Calculated properties

When the (110) surface of CaAuAgIn [F-43m] (7.3 Å film) is calculated with hybrid DFT (HSE06) (remark: doubtful: it includes the strain energy of another functional's geometry), the specific surface energy is 0.6 J m-2.
We ran r²SCAN+D3(BJ)-ATM on Bi2 Ca1 O4 [C2/m] and found that its formation energy from the elements is -1.9 eV per atom.
When Ga1 Mo1 Ta2 Zn1 [Pmc21] is calculated with DFT (r2SCAN), the mean density of states in a window of roughly ±0.4 eV centred on EF is 0.340 states/eV per atom.
We ran DFT (LDA) on the (11-20) face of Ba1 F6 Si1 [R-3m] (14.4-Å-thick slab) and found that its calculated bandgap energy is 7.2 eV.
We ran DFT (PBEsol) on the (100) surface of InGa4P4Sb [Imm2] (6.0 Å film) and found that its electron affinity χ is 4.8 eV.
When a neutral Al-on-Sc antisite in ScAl2P3 [P-6m2] (24-atom cell) is calculated with DFT (r2SCAN), the mean density of states in a window of roughly ±0.4 eV centred on EF is 0.190 states/eV per atom.
When a neutral O vacancy (site 1 of 2) in Nb3WO6 [P1] (30-atom cell) is calculated with DFT (r2SCAN) (remark: doubtful: the cells may differ in a second way, such as a distortion that only some of them made, so their differences needn't come from the stated change), the mean density of states in a window of roughly ±0.4 eV centred on EF is 0.422 states/eV per atom.
When Ag1 I4 Li2 Na1 [I-42m] is calculated with DFT (LDA), the hole effective mass (harmonic mean over directions) is 0.943 m_e.
We ran SOGGA11 on Ge substituting for C (site 2 of 3) in Nb2Ti3C5 [R-3m] (1 in 20) and found that its mean density of states in a window of roughly ±0.4 eV centred on EF is 0.316 states/eV per atom.
We ran r²SCAN+D3(BJ)-ATM on a neutral Pt vacancy (site 3 of 6) in Ge1 Ir2 Pt6 Si7 [Pm] (32-atom simulation cell) and found that its mean density of states in a window of roughly ±0.4 eV centred on EF is 0.190 states/eV per atom.
We ran HISS+SOC on S1 Se2 Zn3 [I-4m2] and found that its calculated bandgap energy is 2.9 eV.
When the (11-20) face of K1 O2 Tl1 [R-3m] (8.6-Å-thick slab) is calculated with LAK (remark: doubtful: it includes the strain energy of another functional's geometry), the specific surface energy is 0.7 J m-2.
When Co at the Cu position (next to 2 Al, 6 Cu, 2 Nb and 2 Ta) in Al3 Cu3 Nb1 Ta1 [P4mm] (1 of 12 replaced) is calculated with DFT (r2SCAN), the mean density of states in a window of roughly ±0.4 eV centred on EF is 0.550 states/eV per atom.
We ran rVV10 on a neutral Al vacancy in Al1 Ga3 S2 Se2 [P3m1] (32-atom simulation cell, with respect to the elemental phases) and found that its ΔEf is 2.8 eV.
When a (110) film of ZrTaRu (about 11 Å thick, with Co for the outermost Ru) is calculated with hybrid DFT (HSE06), the mean density of states in a window of roughly ±0.2 eV centred on EF is 0.360 states/eV per atom, the spin polarisation near the Fermi level is 17.00 % and the largest local spin magnetic moment μ_spin is 1.685 μ_B.
We ran hybrid DFT (HSE06) on Ga2 Hf1 Zr1 [C2] and found that its mean density of states in a window of roughly ±0.4 eV centred on EF is 0.422 states/eV per atom.
We ran HSEsol on the (010) face of Al2 Ge1 La8 [C2/m] (7.8-Å-thick slab) (remark: doubtful: it includes the strain energy of another functional's geometry) and found that its specific surface energy is 0.9 J m-2.
When Cu2 Ge1 Si1 Sr2 [P4mm] is calculated with DFT (LDA), the mean density of states in a window of roughly ±0.4 eV centred on EF is 0.508 states/eV per atom.
We ran DD-PBE0 on Ti at the Zn position in ordered chalcopyrite ZnSnP2 (1 of 8 replaced) (remark: doubtful: the moment doesn't fit the electron count, so bands are partly filled on this k-mesh) and found that its calculated largest energy gap near the Fermi level is 0.456 eV, its calculated occupied-unoccupied gap is 0.000 eV, its net magnetic moment of the simulation cell (spin only) is 1.516 μ_B and its largest local spin magnetic moment μ_spin is 0.995 μ_B. Measurements on ZnSnP2 (chalcopyrite, I-42d) find a band gap of 1.45 eV (300 K, direct, undoped).
When Al5 Si1 [P-62m] is calculated with DFT (PBEsol), the volume is 16 Å³ per atom.
We ran DFT (r2SCAN) on a neutral Cu interstitial in MnSn4Te5 [I4] (30-atom cell, from the pure elements) (remark: not the ground state; doubtful: it includes the strain energy of another functional's geometry) and found that its ΔEf is 1.5 eV.
We ran DFT (LDA) on Na at the Ta position (site 1 of 2) in O11 Sr1 Ta4 [P6322] (1 of 8 replaced) and found that its net magnetic moment of the simulation cell (spin only) is 3.998 μ_B and its largest local spin magnetic moment μ_spin is 0.433 μ_B.
We ran DFT (r2SCAN) on the (001) face of trirutile Cr2TeO6 (9.1-Å-thick slab) and found that its specific surface energy is 1.6 J m-2.
We ran DFT (PBEsol) on Ba4 O12 Ru1 Ta2 Zr1 [R-3m] (remark: doubtful: the cell and its end members may not have kept one structure) and found that its energy relative to the composition-weighted average of Ba4ZrRu3O12 and Ba4ZrTa3O12 in their R-3m forms is -118.0 meV/atom.
We ran DFT (r2SCAN) on Ba1 Br4 H2 Sr1 [Pm] (remark: doubtful) and found that its hole effective mass (harmonic mean over directions) is 3.245 m_e.
When the (110) surface of Ca3Ga4Si2 [C2/m] (7.8 Å film) is calculated with HISS, the calculated bandgap energy is 0.0 eV.
When the (11-20) surface of Ru2Ni3Cu2 [R3m] (5.2 Å film) is calculated with DFT (PBEsol), the specific surface energy is 2.6 J m-2.
We ran hybrid DFT (HSE06) on S substituting for N in Yb2CN2O2 [P-3m1] (1 in 8) and found that its mean density of states in a window of roughly ±0.4 eV centred on EF is 0.760 states/eV per atom.
When Mg substituting for Al in Ti3Al [P63/mmc] (1 in 6) is calculated with PET-OMat-S (machine-learned potential), the substitution energy E_sub is 1.7 eV.
When Ga at the Ge position in Co3 Ge1 Mn2 [P-3m1] (1 of 6 replaced) is calculated with hybrid DFT (HSE06) (remark: doubtful: it includes the strain energy of another functional's geometry), the substitution energy E_sub is 0.3 eV.
We ran DFT (r2SCAN) on Mg substituting for Ti in rhombohedral BaTiO3 [R3m] (1 in 7) and found that its net magnetic moment of the simulation cell (spin only) is 2 μ_B and its largest local spin magnetic moment μ_spin is 0.110 μ_B.
We ran DFT (PBEsol) on Au at the Zn position (3-fold site) in Cd1 O4 Si1 Zn1 [Cm] (1 of 4 replaced) and found that its net magnetic moment of the simulation cell (spin only) is 0.921 μ_B and its largest local spin magnetic moment μ_spin is 0.312 μ_B.